DFT results

Within r²SCAN, β-dirubidium carbonate (remark: elastically unstable) is found to have an elastic constant (C44) of 19.4 GPa, an elastic constant (C55) of 5.5 GPa and an elastic constant (C66) of -9.0 GPa.
Within r²SCAN, CoPt2 [I4/mmm] is found to have an elastic constant (C11) of 457 GPa, an elastic constant (C12) of 112 GPa, an elastic constant (C13) of 176 GPa, an elastic constant (C33) of 324 GPa, an elastic constant (C44) of 105 GPa and an elastic constant (C66) of 58.2 GPa.
Within r²SCAN, RuLa$_{2}$Ca [P2$_{1}$/m] is found to have an elastic constant (C46) of 4.0 GPa.
Within r2SCAN+U, Bi2NiScO6 [Pc] is found to have an elastic constant (C11) of 222 GPa, an elastic constant (C12) of 95.7 GPa, an elastic constant (C13) of 95.5 GPa, an elastic constant (C22) of 230 GPa, an elastic constant (C23) of 103 GPa and an elastic constant (C33) of 217 GPa.
Within r2SCAN+U, brownmillerite-type GaMnCa$_{2}$O$_{5}$ [Pnma] is found to have an elastic constant (C44) of 69.7 GPa, an elastic constant (C55) of 61.7 GPa and an elastic constant (C66) of 68.4 GPa.
Within r2SCAN+rVV10, TaPdNiTe$_{3}$ [P2$_{1}$/m] is found to have an elastic constant (C11) of 38.5 GPa, an elastic constant (C12) of 29.3 GPa, an elastic constant (C13) of 23.3 GPa, an elastic constant (C22) of 76.8 GPa, an elastic constant (C23) of 40.7 GPa and an elastic constant (C33) of 84.1 GPa.
SrZr$_{4}$As$_{6}$O$_{24}$ [R$\bar{3}$] was studied in r²SCAN, where its elastic constant (C11) equals 79.4 GPa, its elastic constant (C12) equals 9.8 GPa, its elastic constant (C13) equals 43.3 GPa, its elastic constant (C33) equals 121 GPa, its elastic constant (C44) equals 49.4 GPa and its elastic constant (C14) equals -9.8 GPa.
Ag$_{2}$CaF$_{6}$ [P$\bar{1}$] was studied in r2SCAN+rVV10, where its elastic constant (C11) equals 97.7 GPa, its elastic constant (C12) equals 44.0 GPa, its elastic constant (C13) equals 65.4 GPa, its elastic constant (C22) equals 123 GPa, its elastic constant (C23) equals 56.4 GPa and its elastic constant (C33) equals 106 GPa.
Pd$_{2}$NiAs$_{2}$ [Ibam] was studied in r²SCAN, where its elastic constant (C11) equals 197 GPa, its elastic constant (C12) equals 104 GPa, its elastic constant (C13) equals 95.2 GPa, its elastic constant (C22) equals 223 GPa, its elastic constant (C23) equals 88.3 GPa and its elastic constant (C33) equals 258 GPa.
HfPtGe [Pnma] was studied in r²SCAN, where its elastic constant (C11) equals 273 GPa, its elastic constant (C12) equals 142 GPa, its elastic constant (C13) equals 129 GPa, its elastic constant (C22) equals 280 GPa, its elastic constant (C23) equals 143 GPa and its elastic constant (C33) equals 341 GPa.
Within r²SCAN, Co$_{10}$MnB$_{3}$ [Fm$\bar{3}$m] is found to have an elastic constant (C11) of 313 GPa, an elastic constant (C12) of 153 GPa and an elastic constant (C44) of 105 GPa.
Within r2SCAN+rVV10, C$_{3}$H$_{11}$ClNOP [P$\bar{1}$] is found to have an elastic constant (C45) of 0.4 GPa, an elastic constant (C46) of 0.6 GPa and an elastic constant (C56) of 1.1 GPa.